Calculated properties

α-cristobalite SiO2(101) with 4.9 single silanols per nm², reaction O-H* + Si(OEt)4 + H2O → O-Si(OEt)3* + EtOH + H2O (first ligand exchange), 1.63 nm² cell
functional: HSE06-D3(BJ)//r²SCAN+rVV10 with a ωB97M-V cluster correction
remark: r2SCAN+rVV10 missed its lab check on barriers; a higher saddle may lie on the way
barrier height ΔE‡ referenced to the adsorbed reactant state: 1.41 eV
ΔE‡ relative to separated reactants: -0.65 eV
E_a,rev (from adsorbed products): 1.35 eV

otherwise unpassivated Ge(001)-(2×1), reaction PHC(CH3)3* → PC(CH3)3* + H* (decomposition of an adsorbed fragment; the group's H moves to a surface Ge atom that is bonded to its site, and its P atom bonds to a surface Ge atom that is bonded to its site) at neighbouring atoms of two dimers in one row (Ge-PHC(CH3)3 and Ge-H), lateral cell area of 2.56 nm²
functional: RPBE//r²SCAN+rVV10
remark: r2SCAN+rVV10 missed its lab check on barriers
E_act: 0.96 eV
reverse reaction barrier: 0.60 eV

Si0.5Ge0.5(100)-(2×1), with one Cl on each dimer atom, etch step (*Si)SiCl3 + HCl(g) → *SiH + SiCl4(g) (HCl breaking the last Si-Si back bond; once the site has reacted with 2 HCl), at the Si that starts bonded to Cl at 2.04, Cl at 2.04, Cl at 2.04 and Si at 2.38 Å, whose 2.38 Å bond breaks, 1.22 nm² cell
functional: HSE06-D3(BJ)//r²SCAN+rVV10
remark: r2SCAN+rVV10 missed its lab check on barriers; a higher saddle may lie on the way; a lower path may exist; includes the strain of a crowded layer; one random arrangement of the alloy
ΔE‡ relative to the adsorbed reactants: 2.00 eV
E(TS) − E(separated reactants): 1.82 eV
overall activation barrier including desorption (largest uphill energy difference from any state to a later one): 2.00 eV

β-Si3N4(0001) terminated with 6.0 NH2 and 6.0 NH groups per nm², reaction N-H* + Co(iPr-amd)2 → N-Co(iPr-amd)* + HiPr-amd (first ligand exchange; iPr-amd = N,N'-diisopropylacetamidinato), lateral cell area of 1.50 nm²
functional: RPBE//r²SCAN+rVV10
remark: r2SCAN+rVV10 missed its lab check on barriers; a higher saddle may lie on the way
forward reaction barrier from the adsorbed state: 2.12 eV
activation energy of the reverse reaction starting from the adsorbed products: 0.26 eV
overall barrier height, largest energy difference between any state and a later, higher one, counting desorption: 2.69 eV

dimerized Si(100)-(2×1) with one terminal Si-Cl bond per dimer atom, etch step Cl2(g) → Cl (held as an anion, near the surface but with no covalent bond to it) + Cl (on the site's own Si and its neighbour Ge), with the surface's Si-Ge parted (the first reaction of Cl2 near the Si-Ge back bond of (*Ge)2(*GeCl)SiCl; Ge in place of three of the site's Si neighbours), 1.18 nm² slab model
functional: rev-vdW-DF2//r²SCAN+rVV10
remark: r2SCAN+rVV10 missed its lab check on barriers; another bond may react more easily
ΔE‡ relative to the adsorbed reactants: 0.47 eV
E(TS) − E(separated reactants): 0.26 eV
activation energy of the reverse reaction: 0.44 eV
overall E_a (max. rise from any state to a later state): 0.47 eV

chlorinated α-Al2O3(0001) carrying 5.1 terminal Cl and 5.1 μ-OH groups per nm², reaction O-H* + BCl3 → O-BCl2* + HCl (first ligand exchange), lateral cell size 1.37 nm²
functional: RPBE//r²SCAN+rVV10
remark: r2SCAN+rVV10 missed its lab check on barriers
barrier height ΔE‡ referenced to the adsorbed reactant state: 2.74 eV
ΔE‡ relative to separated reactants: 2.85 eV
largest energy rise from any state to any later state along the reaction coordinate, including product desorption: 2.85 eV

hydroxylated hexagonal La2O3(0001), with 10.0 OH per nm², reaction O-H* + Zr(NEtMe)4 → O-Zr(NEtMe)3* + HNEtMe (first ligand exchange), 1.20 nm² cell
functional: ωB97M-V//r²SCAN+rVV10
remark: r2SCAN+rVV10 missed its lab check on barriers; crowded by its periodic images
forward reaction barrier from the adsorbed state: 0.34 eV
apparent activation energy (TS relative to the separated reactants): -1.73 eV
activation energy of the reverse reaction starting from the adsorbed products: 0.52 eV